Calculations on the band of the symmetric Ru-C stretch of CH3 bonded to three Ru (mixed with the skeletal bend at Ru bonded to C and 9 Ru; one mode per cell) at the reacting site before the step Me* + H* → CH4 (earlier: CH4 dissociates at a bond to H) on pristine Ru(0001) (A_cell = 1.0 nm²) with DFT-PBEsol (remark: such values missed their lab check in r2SCAN+rVV10) yield an ω_harm of 417 1/cm.

Calculations on one NH3 molecule in SiBCN glass (H atomic fraction 8%, model stoichiometry Si₂₈B₂₄N₅₄C₈H₁₀) (at one cell's bottleneck, in a ring of 6 Si, 3 B, 2 C and 7 N atoms, centred 1.44 Å from the nearest atom of the undisturbed glass, closest contact N to H 1.99 Å) with PBE0-D3(BJ) on r2SCAN+rVV10 geometries (remark: not checked against measurements; the glass is a bond-switching model; for the intact gas, which may also react with the glass) yield an energy barrier for permeation from the gas phase to the highest saddle point on the most favourable path through the glass of 0.51 eV.

Calculations on a surface Ga atom (bonded to 4 O, and to N of the adsorbate; 1.7 Å below the adsorbate-free surface's top heavy atom) beside intact adsorbed ZrCp(NMe2)3 on bare, unpassivated amorphous InGaZnO₄ (at a coverage of 0.86/nm²) with HSE06 ΔSCF on r2SCAN+rVV10 geometries (remark: its lab check passed, but had no case like this; one small patch, and a learned potential made the glass; its calibration, in a metal, may not carry over; at best metastable, as a reacted form is lower) yield a Ga 2p3/2 BE (vs. E_vac of the adsorbate-free surface, one-point calibration to experiment) of 1122.94 eV.

With r2SCAN + Landauer transport, we obtain for Cu at the Σ5 (310)[001] symmetric tilt grain boundary of Rh (fcc) (sitting substitutionally on Rh positions, solute excess counted as 4.38 solute atoms per nm²) (remark: this method missed its lab check on pure metals' clean boundaries; may not be converged) a solute-induced increase in specific grain boundary resistance of 0.066 fΩ m², an ASR (area-specific resistance) of 0.591 fΩ m², a mean reflection coefficient for electrons of 58.3 % and a Landauer conductance per unit cross-sectional area of 0.9869 ×10¹⁵ S/m².

Calculations on the gas-phase reaction SiCl(CH3)3 + Si(CH3)(OSiH3)3 → Si(CH3)4 + SiCl(OSiH3)3 (second reactant: a molecular model of a methyl; surface modeled: a low-k organosilicate) with PW6B95-D3(BJ)//ωB97X-D3(BJ) (remark: not checked against measurements; another of the model's groups binds in the highest saddle, which may lie too low) yield an enthalpy of the singlet transition state for step 2 of 2 relative to the separated reactants at 298 K of 217.3 kJ/mol.

With r2SCAN+rVV10, we obtain for a 180° wall with an (010) wall plane in the polar o-phase (Pca2_1) of Hf₀.₈₇₅Ce₀.₁₂₅O₂ (tetragonal pattern carried through the wall, polar layers unshifted, one random solid-solution snapshot, N = 216 sites) a mean bond distance around Hf atoms in the domain interior of 2.150 angstrom, a mean bond distance around Ce atoms in the domain interior of 2.282 angstrom, a lav(Hf), domain wall of 2.167 angstrom and a lav(Ce), domain wall of 2.352 angstrom.

Calculations on the reaction tBuCOOH → O2CtBu* + H* (by O-H scission, with the H going to the surface's N; tBuCOOH = pivalic acid) on bare TiN(100) slab (1.16 nm² surface unit cell, gas-phase pressure of 10 Pa) with transition-state theory on rev-vdW-DF2//r2SCAN+rVV10 (remark: this method missed its lab check on sticking probabilities; no saddle was found) yield a log10 of the one-way (forward) rate per site in s⁻¹ at 250 °C, with no reverse reaction of 4.4.

Calculations on the Ca-H pair (Ca_{Hf}–Hᵢ) in m-HfO₂ (charge -1, C1 symmetry, local vibrational mode: the highest of 3, mainly a stretch of O-H) with DFT-r2SCAN yield a KE(defect H)/KE(mode) of 0.94 and a fraction of the mode's kinetic energy on one O atom 0.99 Å from the defect H atom of 0.06.

Calculations on substitutional O on the As site at the As-core 90° Shockley partial in cubic gallium arsenide (GaAs) (space group F-43m, no. 216) (Burgers vector 1/6⟨112⟩, line along ⟨110⟩, glide plane (111), core structure: glide set, with the double-period reconstruction, one defect per 16.0 Å of line) with DFT-r2SCAN (remark: this method missed its lab check in Si; includes the potential of a charged line, which depends on the cell) yield a defect–dislocation interaction energy at EF = Eg/2 above the VBM, attraction counted as positive, charge -1 at the core and +1 in bulk of 2.09 eV and an Eb to the dislocation (q = -1, Eb > 0 attractive) of 2.56 eV.

Calculations on the loss of Cl⁻ from SiCl₂ on gas-phase electron attachment to leave neutral SiCl with CCSD(T)//ωB97X-D3(BJ) (remark: not checked against measurements) yield a minimum energy thermochemically required for the reaction at 0 K of 0.89 eV.

Calculations on the reaction aniline → NHPh* + H* (by N-H scission, on the surface's metal atoms) on bare tetragonal W2N(001), of the β-Mo2N type (slab cell with a surface area of 1.46 nm²) with r2SCAN+rVV10 (remark: the slab has a lower form) yield a dTS(N–H) of the bond cleaved in the reaction of 1.42 angstrom and a lower bound on ν_imag of the transition state of 1511 1/cm.

With ωB97M-V//ωB97X-D3(BJ), we obtain for the loss of O⁻ from AsOF₂ on gas-phase electron attachment to leave neutral AsF₂ (remark: not checked against measurements) a minimum energy thermochemically required for the reaction at 0 K of 1.85 eV.

Calculations on antiperovskite Ni₃CdN (r2SCAN lattice parameters and atomic positions) with HSE06 + Boltzmann transport with a constant mean free path (remark: the same calculation in r2SCAN missed its lab check; the mean Hall coefficient's sign depends on the scattering that is assumed) yield an ordinary RH at 295 K (low-field limit, negative if electron-like) of 1.21 ×10⁻¹⁰ m³/C.

Calculations on cubic Al (space group Fm-3m, no. 225) (strained along the (111) plane normal, no lateral cell relaxation) with DFT-r2SCAN yield a min. phonon freq. (12% tensile strain, small-supercell q-points, excl. Γ acoustic modes, imaginary if < 0) of 2.48 THz and a min. phonon freq. (15% tensile strain, small-supercell q-points, excl. Γ acoustic modes, imaginary if < 0) of 1.72 THz.

Calculations on the bimolecular step Ti(N(CH₃)₂)2Cl₂(ad) + AlH₂(ad) → Ti(N(CH₃)₂)2Cl(ad) + AlH₂Cl(ad) on the Al-terminated γ-TiAl(110) slab with harmonic transition-state theory on RPBE//rev-vdW-DF2 yield a log10 of the forward rate constant in s⁻¹ at 200 °C, per site at unit coverages of 7.4, a log10 of the forward rate constant in s⁻¹ at 300 °C, per site at unit coverages of 8.3 and a log10 of the forward rate constant in s⁻¹ at 400 °C, per site at unit coverages of 9.0.

With rev-vdW-DF2, we obtain for atomic Cl adsorbed on Ni/Si-terminated NiSi(111) precovered with 3.5 Cl per nm² (lateral cell area: 1.16 nm²) an adsorbate net charge from Bader charge analysis of -0.72 e, a change in surface work function after adsorption of 0.07 eV and a highest-frequency harmonic mode of the adsorbate of 308 1/cm.

Calculations on anatase-type TiO₂ ((100) film coherently strained by -2% in plane, Imma space group) with r2SCAN+rVV10 (remark: not checked against measurements) yield a total-energy difference (strained minus stress-free cell) of 28.7 meV per formula unit and an average in-plane stress σ_avg (> 0 for tension) of -7.3 GPa.

With DFT-r2SCAN, we obtain for an O atom (bonded to 2 In and 2 Ga; 3.65 Å from the defect) at an O vacancy (charge 0; the missing O was bonded to 2 In and 1 Ga; nearest metals Ga at 1.6 Å, In at 2.0 Å, In at 2.2 Å, Ga at 3.0 Å and In at 3.5 Å) in a-In-Ga-O (cation ratio In:Ga = 3:1) (remark: such values missed their lab check; a learned potential made the glass) a ¹⁷O quadrupolar coupling constant C_Q of 1.90 MHz and an EFG asymmetry parameter η of 0.77.

Calculations on *CH₃N(CH₃)CHCHN(CH₃)CH₃ → *CH₃N(CH₃)CHCN(CH₃)CH₃ + *H over Co(0001) with optB88-vdW//rev-vdW-DF2 (remark: the same calculation in rev-vdW-DF2 missed its lab check) yield an activation energy from the adsorbed reactant of 0.43 eV and a transition-state energy relative to the gas-phase reactant of -1.47 eV.

Calculations on the reaction S-H* + MoO2Cl2 → S-MoO2Cl* + HCl (first ligand exchange) on germanium (100)-(2×1) surface passivated with one SH and one H per dimer, SH groups in a line on one side of the dimer row (lateral cell area of 1.28 nm²) with HSE06-D3(BJ)//r2SCAN+rVV10 (remark: r2SCAN+rVV10 missed its lab check on barriers) yield an Ea from the adsorbed state of 0.73 eV, a ΔE‡ measured from the infinitely separated reactants of -0.11 eV, a reverse activation barrier measured from the adsorbed final state of 0.25 eV and an overall activation energy, largest rise from any state to a later one, with desorption included of 0.73 eV.

With DD-r2SCAN, we obtain for Sr on Ga's site in beta-Ga2O3 (space group C2/m) (in its lowest form at each charge) (remark: not checked against measurements) a lowest eigenvalue of the elastic dipole tensor in charge state -1, with the Fermi level at the VBM (positive for lattice expansion) of 18.4 eV, a middle of the three eigenvalues of the elastic dipole P, charge state q = -1, Fermi level pinned at the VBM, P > 0 for expansion of 20.7 eV and a largest elastic dipole eigenvalue at charge -1, Fermi energy at the valence-band maximum (positive if the lattice expands) of 26.6 eV.

Calculations on the recoil ejection of NH from the surface of rearranged configuration of F- and NH-bearing amorphous Si₃N₄ (1.16 nm² cell, 0 K, one simulation of a 8.585 eV kick along the outward normal to the whole NH unit, which is anchored by 2 N-Si bonds and whose N sits 0.68 Å below the top atom) with r2SCAN molecular dynamics (remark: a learned potential made the glass) yield a normal translational energy of NH at t = 5.41 fs of 5.90 eV, a normal translational energy of NH at t = 12.38 fs of 2.56 eV, a normal translational energy of NH at t = 25.77 fs of 0.62 eV, a normal translational energy of NH at t = 45.09 fs of 0.33 eV, a normal translational energy of NH at t = 74.13 fs of 0.17 eV and a normal translational energy of NH at t = 109.61 fs of 0.15 eV.

Calculations on an O atom (bonded to 3 In and 1 Zn; 3.90 Å from the defect) at interstitial H (charge -1; as a hydroxyl; nearest metals Zn at 2.4 Å, In at 2.4 Å, In at 2.8 Å, Zn at 3.0 Å and In at 3.0 Å) in amorphous In-Zn oxide (In:Zn = 1:2) with HSE06 on r2SCAN geometries (remark: such values missed their lab check; a learned potential made the glass; it may ionize in a larger cell; metals trap two of the electrons, and in HSE06 such forms are almost never as stable as charge +1) yield a ¹⁷O quadrupolar coupling constant C_Q of -2.79 MHz.

Calculations on Fe on Si's site in 4H-SiC (space group P63mc) (4H polytype, charge -1, spin 5/2, on the hexagonal site of Si, about C3v symmetry, nucleus: Si with 4 C at 1.85 to 1.90 Å, 3.08 Å from the atom with the most spin, mean of 3 alike) with DFT-HSE06 yield a Voronoi spin population of the atom of 0.020 electrons, a spin-up minus spin-down s occupation in the atom's PAW sphere of 0.002 electrons, a local p-channel spin population (PAW-sphere projection) of 0.006 electrons and an integrated d spin density inside the atomic PAW sphere of 0.004 electrons.

With r2SCAN+rVV10, we obtain for the reaction O-H* + MoCl5 → O-MoCl4* + HCl at a full inhibitor layer of 1-octanethiol (bound by OctSH + OH* → C8H17S* + H2O; 4.5 per nm²) on a-Al₂O₃ (7.2 OH/nm²) (slab cell with a surface area of 1.11 nm²) (remark: not checked against measurements; a higher saddle may lie on the way; from a constrained structure, not a true saddle; one patch of a glass that a learned potential made; the slab has a lower form) a transition-state level, with the zero of energy at the separated reactants of 2.08 eV, an activation barrier relative to the adsorbed state of 2.60 eV and an increase in TS energy caused by the inhibitor, relative to the uninhibited surface, each at its best site of 3.39 eV.

With PBE0-D3(BJ)/SMD//B3LYP-D4, we obtain for the aqueous cleavage of the In-N bond of [In(OH)3-NH2]⁻ (a cluster model of InN in an alkali) by water (3 further explicit waters, in pure water, hydrolysis) (remark: this method missed its lab check; the change with temperature is unreliable; the metal has fewer neighbors than in many solids, so may react far more easily than its film; the metal may hold too few waters; ωB97M-V's barriers on metals are below measured ones) a common logarithm of the transition-state theory (TST) rate per bond per second in pure water at 80 °C of 9.1 and a common logarithm of the transition-state theory (TST) rate per bond per second in pure water at 160 °C of 9.9.

With DFT-PBEsol, we obtain for D022 Al3Hf (space group I4/mmm) (D022 structure) a lattice parameter along the a axis of 3.9128 angstrom and a unit-cell parameter c of 8.8338 angstrom. In the lab, Al3Hf (I4/mmm) shows a = 3.893, c = 8.925 Å (D022).

Calculations on a free-standing (001) slab of polar orthorhombic (Pca21) ZrO₂ with 3 cation layers (polar axis [001], no adsorbates, faces labeled by the initial (as-cut) polarization direction) with r2SCAN+rVV10 (remark: not checked against measurements; the film left that phase as it relaxed, and what it became depends on the search) yield a mean bond distance from O to its 2 nearest-neighbor cations at the surface the polarization points away from of 2.03 angstrom, an average net Bader charge of O with 2 cation neighbors at the P− surface of -1.28 e, a mean bond distance from O to its 3 nearest-neighbor cations at the surface the polarization points away from of 2.11 angstrom and an average net Bader charge of O with 3 cation neighbors at the P− surface of -1.33 e.

With CCSD(T)//ωB97X-D3(BJ), we obtain for the loss of Cl⁻ from BCl(AsH₃) on gas-phase electron attachment to leave neutral B(AsH₃) (remark: not checked against measurements; the neutral has a lower form) a minimum energy thermochemically required for the reaction at 0 K of 1.50 eV.

With DFT-HSE06, we obtain for an O-vacancy defect near the SiO₂–4H-SiC(1-100) interface (a-SiO₂ side, 1.2 Å from interface 2, site with 2 Si nearest neighbors) (remark: one site in one model) a total spin magnetisation in charge state +1 of 1 μ_B, a shortest distance between Si atoms on opposite sides of the vacancy, charge state +1 of 3.05 angstrom and a max. Hirshfeld spin per atom (Si, q = +1) of 0.32 μ_B.

Calculations on the transition state of the gas-phase abstraction Co(tmeda)Cl2 + H → Co(CH3N(CH2)CH2CH2N(CH3)CH3)Cl2 + H2 (triplet path; tmeda: tetramethylethylenediamine) with ωB97X-D3(BJ) (remark: spin-contaminated) yield an imaginary frequency ν‡ (absolute value) of 1595 1/cm, a length of the extra cobalt-hydrogen bond connecting the two reaction partners of 1.54 angstrom, a Mayer bond order (MBO) of the additional Co–H bond linking the reactants of 0.52, an overall charge on the first reactant's atoms by Hirshfeld (stockholder) partitioning of -0.03 e and a net spin population (α − β) on the first reactant moiety of 2.11.

Calculations on As-site O (O_{As}) in zinc blende BAs with DFT-HSE06 (remark: this method missed its lab check) yield a highest stable charge q of 1 e and a lowest stable net charge of -1 e.